Computed values

RPBE//r2SCAN+rVV10 run on clean copper (111) surface, reaction aniline → NHPh* + H* (by N-H scission), 0.88 nm² supercell (remark: r2SCAN+rVV10 missed its lab check on barriers) finished: surface reaction barrier starting from the adsorbed state = 1.80 eV, ETS relative to the separated reactants = 2.31 eV
r2SCAN+rVV10 run on Si(111) with every top Si atom bearing a single F, etch step F2(g) → F (on a further Si) + F (on its neighbour Si and a further Si), with the surface's Si-Si parted (the first reaction of F2 near the Si-Si back bond of (*Si)2SiF2; once the site has reacted with 1 F2), 1.15 nm² surface cell (remark: this method missed its lab check on barriers; a lower path may exist; an adsorbed atom starts beneath the surface; another bond may react more easily) finished: E(TS) − E(adsorbed state) = 0.17 eV, transition state energy with respect to the separated reactants = 0.04 eV, barrier height for the reverse reaction = 5.76 eV, overall barrier height, max(Ej − Ei) for state j after state i = 0.17 eV
rev-vdW-DF2//r2SCAN+rVV10 run on amorphous SiO2 with a surface OH concentration of 4.1 × 10¹⁴ cm⁻², etch step (*O)3Si(OH) + H3PO4(g) → (*O)2Si(OH)(OPO(OH)2) + *OH (H3PO4 breaking the Si-O back bond), four-coordinate Si site, Si-O = 1.59/1.62/1.64/1.65 Å in the initial state, 1.65 Å bond dissociates, 1.45 nm² periodic cell (remark: r2SCAN+rVV10 missed its lab check on barriers; a higher saddle may lie on the way; one patch of a glass that a learned potential made; one site of one small amorphous model; the surface is metastable, as it has a lower form) finished: E_act (adsorbed reactants → TS) = 1.07 eV, TS energy relative to isolated reactants = -0.32 eV, backward barrier = 0.97 eV
optB88-vdW//r2SCAN+rVV10 run on bare TiN(100), reaction TiCl4 → TiCl3* + Cl*, 1.16 nm² cell (remark: r2SCAN+rVV10 missed its lab check on barriers; a structure isn't fully relaxed; the path was followed in a higher electronic state) finished: surface reaction barrier starting from the adsorbed state = 1.20 eV, ETS relative to the separated reactants = -2.80 eV
HSE06-D3(BJ)//r2SCAN+rVV10 run on amorphous Al2O3 with 7.2×10¹⁴ OH/cm², reaction [C6H6N]* + Mo(C6H6)2 → [C6H6N]Mo(C6H6)* + C6H6 at a full inhibitor layer of aniline (bound by aniline + OH* → C6H6N* + H2O; 4.5 per nm²), less one molecule per cell,, 1.11 nm² supercell (remark: not checked against measurements; from a constrained structure, not a true saddle; one patch of a glass that a learned potential made; the slab has a lower form; the true top may be higher) finished: surface reaction barrier starting from the adsorbed state = 2.73 eV
RPBE//r2SCAN+rVV10 run on Si(001)-2x1:H containing one surface Ge atom, placed at the closest like site that is not a bonded neighbour of the reaction site, reaction H* + H* → H2(g) (recombinative desorption) at the two atoms of one dimer (Si-H and Si-H), 2.36 nm² surface cell (remark: r2SCAN+rVV10 missed its lab check on barriers) finished: energy barrier = 2.53 eV, reverse reaction barrier relative to the adsorbed product state = 0.67 eV
HSE06-D3(BJ)//r2SCAN+rVV10 run on Ge(100)-(2×1) slab fully Cl-capped at the dimers, one Cl per dimer atom, etch step (*Ge)GeCl3 + *Ge-Cl → *Ge-*Ge + GeCl4(g), where the two that stay were already bonded before the step (GeCl4 leaving, with a neighbour's Cl; once the site has reacted with 2 Cl2), 1.28 nm² surface cell (remark: r2SCAN+rVV10 missed its lab check on barriers; includes the strain of a crowded layer) finished: reaction barrier = 0.53 eV, activation energy of the reverse reaction, measured from the adsorbed products = 0.77 eV
ωB97M-V//r2SCAN+rVV10 run on β-Si3N4(0001) with 6.0 OH and 6.0 NH per nm², reaction O-H* + Mo(cht)(CO)3 → O-Mo(CO)3(cht·H)* (Mo(cht)(CO)3 = tricarbonyl(cycloheptatriene)molybdenum), 1.50 nm² cell (remark: r2SCAN+rVV10 missed its lab check on barriers; the slab has a lower form) finished: surface reaction barrier starting from the adsorbed state = 1.51 eV, ETS relative to the separated reactants = 0.64 eV